First-principles data

1. BaO₆Br₂ [C2/c, monoclinic], neutral O-site vacancy (site 2 of 3), 36-atom supercell: mBEEF calculated largest energy gap near the Fermi level 3.231 eV, calculated energy gap between occupied and unoccupied states 3.231 eV
2. NaScP2S6 [Fdd2]: SCAN0 calculated largest energy gap near the Fermi level 4.753 eV, calculated energy gap between occupied and unoccupied states 4.753 eV
3. GaAl₃B₄N₈ [Cm, monoclinic], C-on-N substitution (site 3 of 8), 1 in every 16 substituted: HSE06 hybrid DFT calculated largest energy gap near the Fermi level 3.863 eV, calculated energy gap between occupied and unoccupied states 0.000 eV
4. In₃Se₂S [C2/m, monoclinic], Ga-on-In substitution (site 3 of 3), 1 in every 18 substituted: DD-r²SCANH calculated largest energy gap near the Fermi level 2.031 eV, calculated energy gap between occupied and unoccupied states 2.031 eV
5. AgCu₂PS₄ [Pmn2₁, orthorhombic], Sb-on-P substitution, 1 in every 4 substituted: HISS calculated largest energy gap near the Fermi level 2.611 eV, calculated energy gap between occupied and unoccupied states 2.611 eV
6. ZnMoO₄ [P2/c, monoclinic], Fe-on-Zn substitution, 1 in every 4 substituted: mBEEF (remark: doubtful) calculated largest energy gap near the Fermi level 1.491 eV [lab value: undoped ZnMoO4 (wolframite, P2/c): band gap 3.22 eV]
7. Ag₂CO₃ [P-6, hexagonal], In-on-C substitution (site 3 of 3), 1 in every 6 substituted: EV93 calculated largest energy gap near the Fermi level 0.485 eV, calculated energy gap between occupied and unoccupied states 0.000 eV [lab value: undoped Ag2CO3 (monoclinic, P21/m): band gap 2.5 eV]
8. Ti₅Pt₅Ge₂Si₃ [Imm2, orthorhombic], Nb-on-Ti substitution (site 1 of 3), 1 in every 10 substituted: HSE06 hybrid DFT calculated largest energy gap near the Fermi level 1.542 eV, calculated energy gap between occupied and unoccupied states 0.000 eV
9. SrSc2TiO6 [Pmn21], neutral O vacancy (site 1 of 4), 40-atom cell: DD-r²SCANH calculated largest energy gap near the Fermi level 3.364 eV, calculated energy gap between occupied and unoccupied states 2.015 eV
10. Be₂CdZn₂Se₅ [R3m, rhombohedral], neutral Be self-interstitial, 40-atom supercell: r²SCAN0+SOC (remark: doubtful) calculated largest energy gap near the Fermi level 1.832 eV
11. Rb₄MnBr₆ [R-3c, rhombohedral], neutral Br-site vacancy, 44-atom supercell: r²SCAN0 calculated largest energy gap near the Fermi level 3.690 eV, calculated energy gap between occupied and unoccupied states 1.517 eV, net magnetic moment of the simulation cell (spin only) 19 μ_B, maximum spin magnetic moment on a single atom 4.719 μ_B
12. Mg₂Hg₄Se₃Te₃ [P1, triclinic], neutral Mg-site vacancy (next to 3 Se and 1 Te), 36-atom supercell: HSE06 hybrid DFT calculated largest energy gap near the Fermi level 0.566 eV, calculated energy gap between occupied and unoccupied states 0.000 eV
13. In₃Ga₄AlAs₈ [Amm2, orthorhombic], neutral Ga-site vacancy, 32-atom supercell: r2SCAN meta-GGA calculated largest energy gap near the Fermi level 0.505 eV, calculated energy gap between occupied and unoccupied states 0.000 eV
14. CdZn₂SeTe₂ [C222, orthorhombic], neutral Se antisite on the Te site, 24-atom supercell: DD-r²SCANH calculated largest energy gap near the Fermi level 0.858 eV, calculated energy gap between occupied and unoccupied states 0.858 eV
15. NaLi₂InF₆ [R3, rhombohedral]: HSE06 hybrid DFT calculated largest energy gap near the Fermi level 7.750 eV, calculated energy gap between occupied and unoccupied states 7.750 eV
16. AgGeTaO₅ [C2/c, monoclinic], Na-on-Ag substitution, 1 in every 4 substituted: DD-RSH-CAM calculated largest energy gap near the Fermi level 5.583 eV, calculated energy gap between occupied and unoccupied states 5.583 eV
17. CaGa₂O₄ [Fd-3m, cubic], Na-on-Ca substitution, 1 in every 4 substituted: DFT-LDA calculated largest energy gap near the Fermi level 2.670 eV, calculated energy gap between occupied and unoccupied states 0.000 eV
18. Al₂SiS [I-42d, tetragonal]: r²SCAN0 calculated largest energy gap near the Fermi level 2.545 eV, calculated energy gap between occupied and unoccupied states 2.545 eV
19. M'-LuTaO₄: HSE06@PBE calculated largest energy gap near the Fermi level 6.044 eV, calculated energy gap between occupied and unoccupied states 6.044 eV
20. KInCl₃ [R3, rhombohedral], Ga-on-In substitution (site 1 of 2), 1 in every 8 substituted: HSE06 hybrid DFT calculated largest energy gap near the Fermi level 2.869 eV, calculated energy gap between occupied and unoccupied states 2.869 eV
21. double perovskite Sr₂AlTaO₆ [Fm-3m, cubic], As-on-O substitution, 1 in every 24 substituted: SOGGA11 calculated largest energy gap near the Fermi level 2.999 eV, calculated energy gap between occupied and unoccupied states 0.000 eV
22. spinel Ni₂GeO₄, Si-on-Ni substitution, 1 in every 8 substituted: HSE06 hybrid DFT calculated largest energy gap near the Fermi level 1.742 eV, calculated energy gap between occupied and unoccupied states 1.742 eV, net magnetic moment of the simulation cell (spin only) 14 μ_B, maximum spin magnetic moment on a single atom 1.733 μ_B
23. Al₄P₃As [P3m1, trigonal], Si-on-As substitution, 1 in every 4 substituted: B3LYP (remark: doubtful) calculated largest energy gap near the Fermi level 1.850 eV, net magnetic moment of the simulation cell (spin only) 0.000 μ_B, maximum spin magnetic moment on a single atom 0.000 μ_B
24. Rb2CuVS4 [Fddd], Mo substituting for V, 1 in 4: r²SCAN+rVV10 calculated largest energy gap near the Fermi level 0.987 eV, calculated energy gap between occupied and unoccupied states 0.257 eV
25. Ga₂STe₂ [Imm2, orthorhombic], neutral S self-interstitial, 35-atom supercell: HSE06 hybrid DFT calculated largest energy gap near the Fermi level 2.038 eV, calculated energy gap between occupied and unoccupied states 2.038 eV
26. Hf₃PtS₈, neutral S-site vacancy (site 4 of 4) in a sheet, 36-atom supercell: HISS calculated largest energy gap near the Fermi level 2.373 eV, calculated energy gap between occupied and unoccupied states 2.373 eV
27. SrSe₂ [C2/c, monoclinic], Br-on-Se substitution, 1 in every 16 substituted: HSE06 hybrid DFT calculated largest energy gap near the Fermi level 0.945 eV, calculated energy gap between occupied and unoccupied states 0.000 eV
28. Pb₈Se₃Te₅ [Pmm2, orthorhombic]: HSE06 hybrid DFT calculated largest energy gap near the Fermi level 0.794 eV, calculated energy gap between occupied and unoccupied states 0.794 eV
29. orthorhombic SiSe₂ [Ibam, orthorhombic]: HSE06+D3(BJ) calculated largest energy gap near the Fermi level 2.453 eV, calculated energy gap between occupied and unoccupied states 2.453 eV [lab value: SiSe2 (phase not stated): band gap 2.4 eV]
30. orthorhombic perovskite ZnGeO₃, Cu-on-Ge substitution, 1 in every 8 substituted: r2SCAN meta-GGA calculated largest energy gap near the Fermi level 1.922 eV, calculated energy gap between occupied and unoccupied states 0.249 eV
31. K2Zn3O4 [C2/c], neutral O vacancy (site 1 of 2), 36-atom cell: HSE06 hybrid DFT calculated largest energy gap near the Fermi level 2.693 eV, calculated energy gap between occupied and unoccupied states 2.693 eV
32. Pb₄SnSe₂Te₃ [Fmm2, orthorhombic]: HSE06 hybrid DFT (remark: doubtful) calculated largest energy gap near the Fermi level 0.367 eV, calculated energy gap between occupied and unoccupied states 0.367 eV